MEAM (force field) predicts that CsCl-type NiMn (+4.5% uniaxial strain along [001], other dimensions held) has a lowest optical phonon at the zone centre (negative if imaginary) of 281.1 cm⁻¹.
r²SCAN predicts that cinnabar-type cadmium(II) telluride (+0.5% uniaxial strain along [1-100]) has a lowest optical phonon at the zone centre (negative if imaginary) of 17.65 cm⁻¹.
PET-OMat-S (machine-learned potential) gives orthorhombic intermetallic NbCuNi6 in Cmmm, orthorhombic (at 8 GPa) a lowest optical phonon at the zone centre (negative if imaginary) of 101.6 cm⁻¹.
r²SCAN gives monoclinic GeSe2O6 in P2_1/c, monoclinic (-0.5% biaxial strain in the (100) plane) a lowest optical phonon at the zone centre (negative if imaginary) of 79.70 cm⁻¹, a mean electronic relative permittivity of 3.350 and a long-wavelength refractive index (mean over directions) of 1.830.
vdW-DF gives half-Heusler TiRhSb a lowest optical phonon at the zone centre (negative if imaginary) of 194.4 cm⁻¹.
r2SCAN+D3(BJ) predicts that rhombohedral intermetallic Ba2IrNi in R3m, rhombohedral has a lowest optical phonon at the zone centre (negative if imaginary) of 53.48 cm⁻¹.
PBEsol gives monoclinic BaAgBiSe3 (barium silver bismuth selenide) in P2_1/m, monoclinic a lowest optical phonon at the zone centre (negative if imaginary) of 31.16 cm⁻¹.
PBEsol predicts that tetragonal intermetallic FePtAgNi5 in P4/mmm, tetragonal has a lowest optical phonon at the zone centre (negative if imaginary) of 109.7 cm⁻¹.
r²SCAN gives rhombohedral HgIn4Sb4S in R3m, rhombohedral (-1% uniaxial strain along [1-100]) a lowest optical phonon at the zone centre (negative if imaginary) of 11.61 cm⁻¹.
PET-MAD-S 1.6+D3(BJ) (machine-learned potential) gives monoclinic InSbS3 in C2/m, monoclinic (-0.5% biaxial strain in the (100) plane) a lowest optical phonon at the zone centre (negative if imaginary) of 14.42 cm⁻¹.
HSE06 predicts that monoclinic WAlO4 (tungsten aluminum oxide) in C2/m, monoclinic (+0.5% biaxial strain in the (010) plane) has a lowest optical phonon at the zone centre (negative if imaginary) of 158.2 cm⁻¹.
PBEsol predicts that tetragonal Mg3SnSe4 (magnesium tin selenide) in P4/mmm, tetragonal (on the lattice of Mg3SnS4) has a lowest optical phonon at the zone centre (negative if imaginary) of 44.27 cm⁻¹.